Computed values

Within r²SCAN, tetragonal Ca6SnSiO2 (space group #123) (-2.4% (110) biaxial strain) is found to have a calculated electronic band gap of 0.00 eV.
Within evGW@r2SCAN, trigonal C6H10O3 (space group #145) (under an applied pressure of 8 GPa) is found to have a calculated electronic band gap of 8.48 eV.
orthorhombic IrCuO4 (space group #65) was studied in vdW-DF, where its calculated electronic band gap equals 0.00 eV.
Within PBEsol+DMFT, monoclinic NiCr2S4 (space group #12) is found to have a calculated electronic band gap of 0.00 eV.
rhombohedral SrIn2O4 (strontium indate) (space group #166) was studied in HSE06+D3, where its calculated electronic band gap equals 2.36 eV. Measurements on SrIn2O4 (tunnel structure, Pnma) find a band gap of 3.6 eV.
orthorhombic Pb4SSeTe2 (space group #65) was studied in HSE06, where its calculated electronic band gap equals 0.49 eV.
Ni2AgCu5 (space group C2/m) (+2% biaxial strain in the (010) plane, other dimensions held) was studied in r²SCAN, where its calculated electronic band gap equals 0.00 eV.
Within PBEsol, tetragonal UPd2Si2 (space group #139) (+2.4% (001) biaxial strain) is found to have a calculated electronic band gap of 0.00 eV. Experiment gives unstrained UPd2Si2 (ThCr2Si2 type, I4/mmm) a band gap of 0 eV (a metal, no gap).
orthorhombic WMn2InB4 (space group #47) was studied in LDA, where its calculated electronic band gap equals 0.00 eV.
tetragonal Be4ZnTe5 (space group #119) was studied in HSE06, where its calculated electronic band gap equals 2.65 eV.
orthorhombic BeMg2SeTe2 (space group #44) (+2.4% biaxial strain in (010), no Poisson relaxation) was studied in HSEsol, where its calculated electronic band gap equals 2.52 eV.
Within PBEsol+DMFT, tetragonal Hf5Os4Co (space group #123) (+1.5% (001) biaxial strain) is found to have a calculated electronic band gap of 0.00 eV.
Within r²SCAN, cubic Ni2GaS4 (space group #227) is found to have a calculated electronic band gap of 0.00 eV.
Cu2RhCl6 (space group R-3) was studied in PBEsol, where its calculated electronic band gap equals 0.00 eV.
Within r²SCAN, monoclinic Li4Si2S5O (space group #8) is found to have a calculated electronic band gap of 1.49 eV.
monoclinic Cd3Mg2Se3TeS (space group #8) was studied in HSE06, where its calculated electronic band gap equals 1.74 eV.
Within vdW-DF-C09, cubic CsH (cesium hydride) (space group #221) (+1% (111) biaxial strain) is found to have a calculated electronic band gap of 2.72 eV. In the lab, CsH (Fm-3m) shows a band gap of 4.4 eV (at zero pressure).
monoclinic BeCuGaS3 (space group #9) (at the lattice parameters of BeCuGaSe3) was studied in r²SCAN, where its calculated electronic band gap equals 1.13 eV.
CaPb2Hf3O9 (space group Cmmm) (at 4.5 GPa) was studied in r²SCAN, where its calculated electronic band gap equals 3.56 eV.
Within r2SCAN0, tetragonal Bi2O2Se (bismuth oxyselenide) (space group #139) (+0.75% [100] uniaxial strain) is found to have a calculated electronic band gap of 1.99 eV.
Within r²SCAN, cubic AsTe (space group #225) (applied [001]–[110] shear of +1.2%) is found to have a calculated electronic band gap of 0.00 eV.
monoclinic LaYRe2CSi2 (space group #8) was studied in SG4, where its calculated electronic band gap equals 0.00 eV.
orthorhombic Lu5BiSe4 (space group #71) (at the lattice parameters of Sc5BiSe4) was studied in PBEsol, where its calculated electronic band gap equals 0.00 eV.
trigonal K2ReF6 (potassium hexafluororhenate(IV)) (space group #164) was studied in LDA, where its calculated electronic band gap equals 1.04 eV.